{"formula": "scission of surface-bound Mo(C2H5)Cl3 into surface-bound MoCl3 and C2H5 on Mo(110)", "xc": "harmonic transition-state theory on optB88-vdW//rev-vdW-DF2", "remark": "the same calculation in rev-vdW-DF2 missed its lab check on barriers; only an estimate, as no saddle converged", "log₁₀(k_−1/s⁻¹), reverse step, per site with θ = 1 for each reacting adsorbate, T = 300 °C": 13.1}
{"formula": "gas-phase dissociation InMe2(OSiH3) → InMe(OSiH3) + CH3", "xc": "PBE0-D3(BJ)//ωB97X-D3(BJ)", "remark": "not checked against measurements", "BDE(0 K) [eV]": 2.54}
{"formula": "amorphous Al2O3 with 7.2 OH per nm², carrying the product of Ru(dmbd)(CO)3 → Ru(dmbd)(CO)2* + CO", "case": "reaction Ru(dmbd)(CO)2* + H2 → Ru(dmbd)(CO)(H2)* + CO (with the co-reactant's H-H bond parted), 1.11 nm² cell, gas at 10 Pa", "xc": "transition-state theory on r2SCAN+rVV10", "remark": "not checked against measurements; one patch of a glass that a learned potential made; the slab has a lower form; with estimated vibrations", "log10(net TOF / s⁻¹) at 150 °C, without competing reactions": -18.4, "log10(net TOF / s⁻¹) at 250 °C, without competing reactions": -14.4, "log10(net TOF / s⁻¹) at 350 °C, without competing reactions": -11.7, "log10(net TOF / s⁻¹) at 450 °C, without competing reactions": -9.7}
{"formula": "Si nitride Si-N scission by H3PO4 (Si(NH2)F2-NHSiH3 cluster, aqueous phase)", "case": "1 M etchant, 3 more waters treated explicitly, associative channel", "xc": "r2SCAN-D4/SMD//B3LYP-D4", "remark": "this method missed its lab check; in ωB97M-V/SMD it lies below a neighboring minimum, so is no barrier from that side", "Gibbs free energy of TS3 (H transfer) relative to the separated reactants at 25 °C [kJ mol⁻¹]": -31.3, "G(TS4) − G(separated reactants) at 25 °C (TS4 involving 2 H transfers) [kJ mol⁻¹]": -64.9}
{"formula": "gas-phase reaction W(OtBu)6 + H2O → W(OH)(OtBu)5 + tBuOH", "xc": "r2SCAN-D4//PBE0-D3(BJ)", "remark": "not checked against measurements", "enthalpy of reaction at 298 K [kJ mol⁻¹]": -5.3}
{"formula": "low-density non-crystalline InGaZnO4 (mass density 4.75 g/cm³)", "case": "O atom (bonded to 4 In; 3.36 Å from the defect) at interstitial H (charge -1; as H on metal; nearest metals Zn at 1.7 Å, In at 2.2 Å, In at 2.2 Å, Ga at 2.9 Å and In at 3.3 Å)", "xc": "LAK on r2SCAN geometries", "remark": "such values missed their lab check; a learned potential made the glass; usually not the lowest form at this charge; includes a lasting rearrangement of the glass", "¹⁷O QCC (C_Q) [MHz]": 3.47}
{"formula": "gaseous LaCp2", "case": "name: bis(cyclopentadienyl)lanthanum", "xc": "r2SCAN-D4//ωB97X-D3(BJ)", "remark": "not checked against measurements; a ground state's spin is unsure", "adiabatic electron affinity [eV]": 0.51}
{"formula": "one Mo atom on free-standing monolayer 1H-MoS2 with three empty S columns about one ring", "xc": "rev-vdW-DF2 on r2SCAN+rVV10 geometries", "remark": "not checked against measurements; leaving the opening costs more", "penetration barrier through the sheet from the landing site [eV]": 1.78}
{"formula": "first TS of the aqueous Ga(OH)2(H2O)-NH2 + HBr reaction (Ga-N bond breaking, cluster model of GaN)", "case": "3 further explicit waters, etchant at 1 mol/L, its parts already together, a path on which the metal first binds the new group; at this point: Ga-Br forms", "xc": "B3LYP-D4/C-PCM", "Ga–N distance to the leaving group [Å]": 2.030, "magnitude of the imaginary frequency ν‡ [cm-1]": 54, "length of the forming Ga–Br bond [Å]": 3.043, "angle between the incoming and leaving groups at the reaction center [degrees]": 177}
{"formula": "H-terminated Si(001)-(2×1) under +1.5% in-plane strain", "case": "reaction Si2H6(g) + H* → SiH3* + SiH4(g) (exchange with a surface group; the molecule's Si atom gives one of its own H atoms to the leaving group, and takes the surface's) at a surface Si atom, cell cross-section 2.44 nm² parallel to the surface", "xc": "RPBE//r2SCAN+rVV10", "remark": "not checked against measurements", "pre-reaction adsorption energy, negative when bound [eV]": 0.37, "reaction energy ΔE, separated reactants → separated products [eV]": -0.11, "energy of reaction from isolated reactants to adsorbed products, before any product desorbs [eV]": 0.09, "desorption energy of the gaseous product [eV]": -0.20}
{"formula": "C", "sg": "Fd-3m", "case": "Li on C's site", "xc": "HSE", "zero-phonon line (ZPL) for electron capture at q = 0 [eV]": 2.91, "Franck-Condon shift dFC for capture of an electron by a center of charge 0 [eV]": 0.17, "average phonon energy for electron capture in charge state 0 [meV]": 124, "lower bound on the Huang–Rhys factor S for electron capture in charge state 0": 1.4, "classical nonradiative multiphonon (NMP) barrier for electron capture in charge state 0 [eV]": 10.91, "emission peak energy for radiative electron capture in charge state 0 [eV]": 2.73}
{"formula": "the fcc Ir(001) / 6.8 C atoms per nm² / fcc Ir(001) junction", "case": "listed from the bottom up, close-packed rows parallel", "xc": "PBEsol + Landauer transport", "remark": "the same calculation in r2SCAN missed its lab check on sharp joins of pure metals; an idealized interface", "RA product [fΩ m²]": 0.263, "electron reflection coefficient R (mean) [%]": 34.9, "area-normalized Landauer conductance [×10¹⁵ S/m²]": 1.328}